First-principles data

compound & system & theory & remark & result \\
\hline
near-interface Si dangling-bond defect backed by one N and two C at nitrided SiO2 on 4H-SiC(11-20) & 0.6 Å into the 4H-SiC from interface 2, total charge 0, reaction: Si• + H2 → Si-H + H & HISS & one path at one site in one model; the same calculation in HSE06 missed its lab check & initial-state energy on the reaction path, measured from the bare neutral dangling bond and isolated H2 0.41 eV; ΔE_rxn (separated reactants → separated products) 0.54 eV \\
near-interface Si dangling bond (back bonds: 2 Si, 1 O) in SiO2 on Si(001) & 1.2 Å into the Si from interface 1, total charge 0, reaction: Si• + H2 → Si-H + H & LC-ωPBE & one path at one site in one model; the released atom ends up bonded, not free; the same calculation in HSE06 missed its lab check & initial-state energy on the reaction path, measured from the bare neutral dangling bond and isolated H2 0.11 eV; relative energy of the transition state (zero: separated neutral dangling bond and H2 gas molecule) 1.01 eV; EFS − E(DB⁰) − E(H2, gas) -0.41 eV; ΔE_rxn (separated reactants → separated products) 0.79 eV \\
Si dangling bond back-bonded to three O atoms near the interface of SiO2 on Si0.5Ge0.5(001) strained to Si & 3.6 Å into the amorphous SiO2 from interface 2, total charge 0, reaction: Si• + H2 → Si-H + H & hybrid DFT (HSE06) & one path at one site in one model; this method missed its lab check & initial-state energy on the reaction path, measured from the bare neutral dangling bond and isolated H2 0.02 eV; relative energy of the transition state (zero: separated neutral dangling bond and H2 gas molecule) 0.48 eV; EFS − E(DB⁰) − E(H2, gas) 0.32 eV; ΔE_rxn (separated reactants → separated products) 0.30 eV \\
N DB with three Ga back bonds near the Si3N4/GaN interfaces on the polar faces & 0.8 Å into the GaN from interface 2, the N face, (000-1), of GaN against Si3N4, total charge 0, reaction: N• + H2 → N-H + H & r2SCAN+rVV10 & one path at one site in one model; the released atom ends up bonded, not free; the start is hardly a minimum; the reactants have a lower arrangement; not checked against measurements & initial-state energy on the reaction path, measured from the bare neutral dangling bond and isolated H2 0.24 eV \\